DFT results

crystal, space group, case, theory, remark, γ_surf [J/m^2]
ScCoNiSi3, I4/mmm, "(114) surface, no spin", r2SCAN, -, 1.8
Zn3Zr2O7, Cmc21, (001) surface, r2SCAN, -, 1.3
trigonal Ti4TaOs (0001), P3m1, -, r2SCAN, -, 2.1
hexagonal ScCuSi (10-10), P-62m, -, r2SCAN, -, 1.9
hexagonal LuTa7O19 (10-11), P-6c2, -, r2SCAN, -, 1.4
tetragonal Cd5TeS4 (101), I-4m2, -, r²SCAN+rVV10, may be polar, 0.6
SbSiTe3, R-3, (0001) surface, r2SCAN, -, 0.0
hexagonal Ta2V3Si (11-20), P6_3/mmc, -, r2SCAN, -, 2.7
tetragonal PdIn3Sn4 (100), I4/mmm, -, r²SCAN+rVV10, -, 0.2
Zr8C3O2, C2/m, (20-1) surface, r2SCAN, -, 1.9
monoclinic Ni4Ge3Si (10-2), P2_1/m, NM calculation, r2SCAN, -, 1.6
tetragonal Sc4GeS3 (001), I4/mmm, -, r2SCAN, -, 0.7
orthorhombic Pt2Ge3 (410), Pnma, -, r2SCAN, -, 1.1
Ba4Nb2O9, P63/m, (0001) surface, r2SCAN, may be polar, 1.3
triclinic TeSe (011), P1, -, r²SCAN+rVV10, -, 0.3
monoclinic Ba2GeAs2 (11-1), P2_1/c, -, r2SCAN, -, 0.5